Simulation summary

## hexagonal La2O3 [P-3m1], As interstitial
DFT (r2SCAN) results
remark: this charge state isn't settled
nearest-neighbour As–O distance, charge state +5: 1.87 Å
nearest-neighbour As–O distance, charge state +3: 1.78 Å
nearest-neighbour As–O distance, charge state -1: 1.84 Å
nearest-neighbour As–La distance, charge state -3: 2.75 Å

## bixbyite In2O3 [Ia-3], As replacing In, Wyckoff 8a site, 6-fold coordinated by O, mean neighbour distance 2.18 Å
hybrid DFT (HSE06) results
remark: this charge state isn't settled
nearest-neighbour As–O distance, charge state +2: 1.88 Å
As off-site displacement, q = +2: 0.00 Å

## low quartz (SiO2), As replacing Si
hybrid DFT (HSE06) results
nearest-neighbour As–O distance, charge state +1: 1.66 Å
As off-site displacement, q = +1: 0.01 Å
nearest-neighbour As–O distance, charge state -1: 1.81 Å
As off-site displacement, q = -1: 0.47 Å

## ferroelectric LiNbO3 [R3c], As on O's site
hybrid DFT (HSE06) results
nearest-neighbour As–O distance, charge state +3: 1.84 Å
As off-site displacement, q = +3: 1.34 Å
nearest-neighbour As–O distance, charge state +1: 1.91 Å
As off-site displacement, q = +1: 0.74 Å
nearest-neighbour As–Li distance, charge state -1: 2.34 Å
As off-site displacement, q = -1: 0.60 Å